DFT results

r²SCAN run on tetragonal Sc₅Pt₂Sb [I4/mcm], (105) surface plane finished: surface formation energy = 1.22 J m-2
r²SCAN run on ZrTi3N4 [Cmmm], (201) surface finished: surface formation energy = 1.45 J m-2
r2SCAN+rVV10 run on monoclinic Ba₂BiNbO₆ [C2/m], (112) surface plane finished: surface formation energy = 0.84 J m-2
r²SCAN run on Ba3Ir(CN)3 [P63/m], (12-30) surface finished: surface formation energy = 0.53 J m-2